Calculated properties

Calculations on the reaction Si-O + HCl → Si-Cl + H-O of one molecule with one Si-O bond in H-free amorphous silicon oxycarbide with 9 at.% C (Si$_{42}$C$_{10}$O$_{64}$ model) (at one 1.68 Å bond in a bridge with Si–O–Si angle 125°, chosen for an energetically low product, nearest neighbours 3 O and 1 C for the attacked Si and 2 Si for the leaving O) with r2SCAN+rVV10 (remark: this method missed its lab check on reaction energies; the glass is a bond-switching model) yield a reaction free energy (25 °C, 1 bar of each gas) of -0.47 eV, a reaction free energy (400 °C, 1 bar of each gas) of 0.09 eV and a reaction free energy (900 °C, 1 bar of each gas) of 0.81 eV.
With harmonic transition-state theory on rev-vdW-DF2, we obtain for the reaction HCl* → Cl* + H* on Si-terminated tetragonal MoSi2(112) precovered with 3.2 CH per nm² (1.24 nm² cell) (remark: this method missed its lab check on clean surfaces' barriers) a log10 of the rate constant of the forward reaction in s⁻¹ at 200 °C of 11.9, a log10 of the rate constant of the forward reaction in s⁻¹ at 300 °C of 11.8, a log10 of the rate constant of the forward reaction in s⁻¹ at 400 °C of 11.8 and a 300 °C reverse rate constant per site at unit coverages, log10(k/s⁻¹) of -5.3.
With LDA, we obtain for a 4-layer stack of InSe in AbbA CaaC AccA CaaC stacking (registry given bottom first, anions in caps) (remark: not checked against measurements; the LDA lacks long-range dispersion) an interlayer binding energy per van der Waals gap of 9.94 meV/Å^2.
With PW6B95-D3(BJ)//ωB97X-D3(BJ), we obtain for the product complex of the gas-phase protolysis Ir(EtCp)(chd) + HI → Ir(chd)I + EtCpH (singlet; EtCpH: 1-ethylcyclopentadiene, chd: 1,3-cyclohexadiene) (remark: not checked against measurements) a relative enthalpy at 298 K (vs. separated reactants) of -56.4 kJ mol⁻¹.
Calculations on a Zn atom (bonded to 4 O; 3.19 Å from the defect) at interstitial H (charge -1; as a hydroxyl; nearest metals Zn at 2.5 Å, Zn at 2.5 Å, Zn at 2.7 Å, In at 2.9 Å and Zn at 3.1 Å) in amorphous indium-zinc oxide (1:2 In:Zn) with r2SCAN (remark: such values missed their lab check; a learned potential made the glass; it may ionize in a larger cell; metals trap two of the electrons, and in HSE06 such forms are almost never as stable as charge +1; includes a lasting rearrangement of the glass) yield a C_Q (e²qQ/h) of ⁶⁷Zn of 28.4 MHz and an asymmetry parameter η of the electric field gradient tensor of 0.71.
Calculations on Mg-doped polar orthorhombic Hf$_{0.5}$Zr$_{0.5}$O$_{2}$ (Pca2₁) with Mg on 3.12% of cation sites and charge-compensating vacancies on 1.56% of O sites ((001) film, -2% biaxial strain, Zr$_{16}$Hf$_{15}$MgO$_{63}$ SQS cell, homogeneous polarization switching via Pbcm with O crossing the cation planes) with r2SCAN+rVV10 yield an average displacement of the anions with respect to the cations of 0.690 Å and a path-averaged effective charge of an anion of -1.95 e.
With ωB97M-V/SMD//B3LYP-D4, we obtain for the aqueous reaction H2O2 + H10Si5 (SMILES [SiH2]1[SiH2][SiH2][SiH2][SiH2]1) → H2O + H10OSi5 (SMILES O1[SiH2][SiH2][SiH2][SiH2][SiH2]1) (1 mol dm⁻³ in pure water, undissociated forms, no explicit solvent) (remark: checked against only a few measurements) a change in Gibbs energy on reaction at 25 °C of -487.4 kJ mol⁻¹ and an electronic energy of reaction of -506.3 kJ mol⁻¹.
Calculations on MoF6 adsorbed on a full inhibitor layer of bis(dimethylamino)dimethylsilane (bound by SiMe2(NMe2)2 + H* → SiC4H12N* + C2H7N; 2.1 per nm²) on non-crystalline SiO$_{2}$ with 4.1 surface OH groups per square nanometer (supercell area of 1.45 nm²) with optB88-vdW//r2SCAN+rVV10 (remark: not checked against measurements; one patch of a glass that a learned potential made; the slab has a lower form) yield an adsorption energy for molecular (undissociated) adsorption, negative if favourable of -0.82 eV.
With RPBE//r2SCAN+rVV10, we obtain for the reaction Ga* + HCOOH(g) → Ga(HCOO)* + H* (on O) at a top Ga atom (originally bonded to 3 O) on bare β-Ga2O3(010) (1.37 nm² cell) (remark: not checked against measurements; the surface is metastable, as it has a lower form) a ligand-uptake reaction energy of -2.28 eV.
Calculations on wurtzite GaN with Be on 8.33% of the cation sites and Ge on 8.33% of the cation sites (stress-free, one quasi-random Ga40Be4Ge4N48 cell) with PBEsol (remark: the same calculation in HSE06 missed its lab check) yield a calculated electronic band gap (counting any defect levels) of 1.69 eV.
Calculations on RP-phase Ba$_{3}$Hf$_{2}$O$_{7}$ ((001)-oriented film under +2% biaxial strain, space group I4/mmm, axes of the ideal Ruddlesden-Popper cell with a ≤ b) with r2SCAN+rVV10 (remark: not checked against measurements; functionals give different space groups) yield an a-axis length of 4.244 Å, a unit-cell edge length b of 4.244 Å, a lattice parameter c of 21.480 Å, a V$_{f}$.u. of 193.42 Å^3 and a mean interoctahedral B–X–B bond angle of 178.9 deg.
With r2SCAN+rVV10, we obtain for one Ne atom on free-standing monolayer 1H-MoS2 with O in place of one S of the upper face (remark: r2SCAN+rVV10 missed its lab check on the few such cases measured; bonds of the sheet break open; new bonds form within the sheet; assumes that the spin changes freely) a barrier to pass through the sheet from its physisorption well on the upper side of 8.51 eV.
With HSE06 (relaxed in HSE06), we obtain for self-trapped holes (a peroxide at charge +2) in amorphous In-Ga-Zn oxide (In:Ga:Zn = 1:1:2) (on atoms within a few Å of an O site at the top of the valence band, originally bonded to Zn at 1.83 Å, Zn at 1.91 Å, Zn at 1.92 Å) (remark: a learned potential made the glass; not checked against measurements, and a related check on crystals missed; one site in one model) a (2+/0) thermodynamic transition level below the conduction band edge of 1.91 eV, a (2+/1+) thermodynamic transition level below the conduction band edge of 2.01 eV, a (1+/0) thermodynamic transition level below the conduction band edge of 1.80 eV, a (2+/0) thermodynamic transition level above the valence band edge of 0.66 eV, a (2+/1+) thermodynamic transition level above the valence band edge of 0.55 eV and a (1+/0) thermodynamic transition level above the valence band edge of 0.76 eV.
With ωB97M-V//ωB97X-D3(BJ), we obtain for gaseous VBr4⁻ (anion of: vanadium tetrabromide) a 2S+1 (ground state) of 3.
With HSE06, we obtain for Ti on C's site in C (Fd-3m) (charge -1, spin 1/2, about D2d symmetry, nucleus: C with 4 C at 1.54 to 1.56 Å, 2.95 Å from the atom with the most spin, mean of 8 alike) an A$_{iso}$(¹³C) of 2.64 MHz, a ¹³C anisotropic hyperfine parameter b (A∥ = a + 2b) of 0.68 MHz and a local spin population from Voronoi analysis of 0.004 electrons.
With HSE06 on r2SCAN geometries, we obtain for an In atom (bonded to 6 O; to 7 O without the defect; 3.26 Å from the defect) at interstitial H (charge +1; as a hydroxyl; nearest metals Ga at 2.3 Å, Ga at 2.5 Å, Zn at 2.7 Å, Ga at 3.3 Å and In at 3.3 Å) in amorphous In-Ga-Zn-O (In:Ga:Zn = 2:1:2) (remark: such values missed their lab check, which had only other elements; a learned potential made the glass; includes a lasting rearrangement of the glass; the sign means little, as η is near 1) a ¹¹⁵In quadrupole coupling C_Q (eQV_zz/h) of 139 MHz.
Calculations on the band of the N-H stretch of hydrogen-bonded NH2 bonded to Al (one mode per cell) at the reacting site after the step N-H* + HfCl4 → N-HfCl3* + HCl on saturated AlN(10$\bar{1}$0) with one Al–NH$_{2}$ bond per topmost Al and one N–H bond per topmost N (simulation cell of 0.9 nm²) with rev-vdW-DF2 (remark: the product may have lower forms) yield an avg. bond length (stretching bonds) of 1.033 Å.
With r2SCAN-D4//ωB97X-D3(BJ), we obtain for the gas-phase dissociative electron attachment e⁻ + TaHCl2 → TaCl2 + H⁻ (remark: not checked against measurements; a ground state's spin is unsure) an E$_{th}$ (thermochemical, 0 K) of 2.37 eV.
With scalar-relativistic r2SCAN, we obtain for an isolated pair of neutral Sc and Kr atoms (lowest electronic state found, relative to the separate atoms) (remark: not checked against measurements) a V(r = 0.25 Å) of 8169.1 eV, a V(r = 0.3 Å) of 5344.2 eV, a V(r = 0.35 Å) of 3711.2 eV, a V(r = 0.4 Å) of 2612.4 eV, a V(r = 0.45 Å) of 1837.2 eV and a V(r = 0.5 Å) of 1331.6 eV.
With r2SCAN on HSE06 geometries, we obtain for H$_\text{i}$–V$_\text{Si}$ in 3C-silicon carbide (F$\bar{4}$3m) (3C polytype, charge 0, spin 3/2, about C3v symmetry, nucleus: C with 4 Si at 1.88 to 1.89 Å, 2.91 Å from the atom with the most spin, mean of 6 alike) (remark: a state with opposed spins is lower; not HSE06's ground state) a local spin population from Voronoi analysis of 0.044 electrons.
With r2SCAN-D4//ωB97X-D3(BJ), we obtain for the gas-phase reaction SiCl3(CH2CH2CH3) + Si(OH)(CH3)(OSiH3)2 → Si(CH3)(OSiH3)2(OSiCl2(CH2CH2CH3)) + HCl (second reactant: a molecular model of a silanol beside a methyl; surface modeled: a low-k organosilicate) (remark: not checked against measurements; part of the path wasn't followed, so the barrier may be higher) a Δ‡H at 298 K (singlet PES, referenced to separated reactants) of 43.3 kJ mol⁻¹.
Calculations on a single Ir adatom on 1.5% biaxially tensile-strained Rh(111) with RPBE (remark: not checked against measurements; functionals disagree on its spin) yield a surface migration energy by the hopping mechanism, easiest direction of 0.260 eV.
With r2SCAN, we obtain for oxygen atom at a regular site near the amorphous HfO$_{2}$/amorphous In$_{3}$GaZn$_{2}$O$_{8}$ interface (2.0 Å into the amorphous HfO2 from interface 1, total charge +1, reaction: O-H → H on another O, sought towards the channel's middle) (remark: one path at one site in one model; the end differs between HSE06 and r2SCAN; not checked against measurements) a reverse barrier of 0.09 eV and an energy of reaction (final minus initial state) of 1.06 eV.
With r2SCAN+rVV10, we obtain for a C atom (in C4F4; bonded to F and C, and to O of the surface) of reacted hexafluorobutadiene (split into C4F4 (on O and Zr) and 2 × F (on Zr)) on pristine monoclinic ZrO$_{2}$($\bar{1}$11) (coverage 0.75 × 10¹⁴ cm⁻²) (remark: other products may be lower) a r(C-F) of 1.30 Å, a C–C bond length of 1.44 Å, a C(adsorbate)-O(surface) bond distance of 1.23 Å and a height above the topmost non-hydrogen atom of the adsorbate-free surface of 1.4 Å.